Computed values

At the PBE+U level, elpasolite CoF6NaRb2(110) surface (6.1 Å thick film) shows an EA of 4.75 eV.
At the PET-OMat-S (machine-learned potential) level, zinc-blende AlP (space group F-43m) shows a volume per atom of 20.9 Å³/atom.
At the LDA level, cuprite-type Ag2O (space group Pn-3m) (remark: doubtful) shows an enthalpy of formation of -0.18 eV/atom. In experiments on it, the formation enthalpy is -31.05 kJ/mol (298.15 K).
According to GGA-PBEsol, Ge2SiSn(11-20) surface (space group R3m) (H-passivated thin film, t = 6.2 Å) has a film thickness t between the outermost non-hydrogen atom centers of 4.279 Å and a minimum interatomic distance excluding H atoms of 2.395 Å.
According to SevenNet-0 (machine-learned potential), Mo2Nb (space group Fmmm) has an enthalpy of formation of -0.14 eV/atom.
According to GGA-PBEsol, Ti2N2O (space group Cmc21) has a volume per atom of 16.2 Å³/atom.
According to GGA-PBE, the (100) surface of Si3C2Ge (space group I-4m2) (6.5 Å film) has a work function Φ of 4.66 eV.
At the PET-OMAD-S (machine-learned potential) level, a neutral Cu interstitial in Si7C (space group P-43m) (32-atom cell, Si-rich) shows an E_f of 0.65 eV.
At the GGA-PBEsol level, a neutral Pd-on-Ge antisite defect in Ca2GePd3 (space group R-3m) (24-atom supercell, referenced to the pure elements) shows an E_f of 0.56 eV.
According to GGA-PBE, HfO4Zr (space group Pban) has an a-axis length of 5.100 Å, a lattice constant b of 5.254 Å, a cell parameter along the c axis of 5.099 Å, a calculated density of 8.111 g/cc and an average distance from each atom to its closest neighbor of 2.062 Å.
At the SevenNet-l3i5 (machine-learned potential) level, chalcopyrite CuGaSe2(110) surface (space group I-42d) (6.0 Å thick film) shows a surface energy γ of 0.32 J m-2.
At the GGA-PBEsol level, Al2KNaTe4 (space group I422) shows a calculated band gap E_g of 1.44 eV.
At the LDA level, a neutral missing O atom (site 3 of 4) in O7ScSi2Y (space group C2) (33-atom simulation cell) shows a calculated largest gap near E_F of 3.736 eV and a calculated E_gap (HOMO-LUMO) of 3.736 eV.
At the r²SCAN level, Cl12CsIn2Li2Rb3 (space group R3m) shows a conduction-band effective mass of 0.79 m0.
According to GGA-PBE, Nb6PbSn (space group Pm-3) (remark: doubtful) has a density of states within about 0.4 eV of the Fermi energy of 1.067 states/eV per atom.
At the MACE-MPA-0 (machine-learned potential) level, Cl6CoCs2Ni (space group P-3m1) shows a polycrystalline shear modulus in the Voigt-Reuss-Hill approximation of 7.03 GPa, a Hill Young's modulus E_H of 18.33 GPa, a frequency of the highest optical mode at Γ in the computed cell of 254.1 cm⁻¹ and an enthalpy of mixing ΔH_mix from the P63/mmc end members CsNiCl3 and CsCoCl3 of 4.212 meV/atom.
At the GGA-PBE level, B3 AlSb(110) surface (13.1 Å thick film) (remark: doubtful: it includes the strain energy of another functional's geometry) shows a surface energy γ of 0.58 J m-2.
According to GGA-PBE, a 2D slab of OPb4S3 has an E_vac − E_VBM of 3.84 eV.
At the LDA level, GaMgO4Sc(11-20) surface (space group R3m) (8.2 Å thick film) (remark: doubtful: the cells may differ in a second way, such as a distortion that only some of them made, so their differences needn't come from the stated change) shows an EA of 2.98 eV.
At the revPBE level, GaSb-I(110) surface (13.2 Å thick film) (remark: doubtful: it includes the strain energy of another functional's geometry) shows a surface energy γ of 0.36 J m-2.
At the GGA-PBEsol level, a neutral Cu-on-Al antisite defect in AlCuTi2 (space group P4/mmm) (32-atom simulation cell) shows an avg. 1NN radial relaxation around the defect (+ outward, − inward) of -0.015 Å and a maximum host-atom displacement of 0.028 Å.
At the PBE+rVV10L level, ReSe4W (space group Cm) (remark: doubtful: it includes the strain energy of another functional's geometry) shows an enthalpy of formation of -0.32 eV/atom.
According to HSEsol, CdHgSeTe(11-20) surface (space group P3m1) (9.1 Å thick film) has an EA of 4.15 eV.
According to PET-MAD-S 1.6+D3(BJ) (machine-learned potential), MoO4W (space group Cm) (remark: without LO-TO splitting) has a highest optical phonon frequency at Γ of 747 cm⁻¹.
According to GGA-PBEsol, the (10-10) surface of CoCu (space group P-3m1) (4.3 Å film) has a work function Φ of 4.87 eV.
According to GGA-PBEsol, a neutral missing Li atom in fully lithiated graphite (C6Li) (lithium-rich, 42 atoms/cell) has an E_f of 0.28 eV.
According to PBE+D3(BJ), Ga3InTe4 (space group P3m1) has an a-axis length of 4.133 Å and a cell parameter along the c axis of 16.78 Å.
According to GGA-PBE, Si2TiZr(100) surface (space group Pmn21) (7.5 Å thick film) has a work function Φ of 3.71 eV.
According to LDA, N substituting for S in 2H-S2W (doped with 6.25% nitrogen and biaxially strained by +3% in the (0001) plane) has a calculated E_gap (HOMO-LUMO) of 0.000 eV.
At the HSE level, Sn substituting for Al in AlScSe3 (space group P3m1) (1/7 substitution) shows a calculated largest gap near E_F of 1.138 eV, a calculated E_gap (HOMO-LUMO) of 0.735 eV, a net magnetic moment of the simulation cell (spin only) of 1 μ_B and a largest atomic spin magnetic moment of 0.179 μ_B.
According to LAK, a 2D slab of BN (space group Fmm2) (2 layers thick) has an EA of 1.18 eV. In the lab, BN (cubic, F-43m) shows an electron affinity of -0.3 eV.
At the GGA-PBEsol level, Al3As4In(100) surface (space group I4/mmm) (13.4 Å thick film) shows an average distance from each atom to its closest neighbor of 2.595 Å, a separation of the film's two opposite outermost atomic planes of 11.16 Å and a min. internuclear distance of 2.523 Å.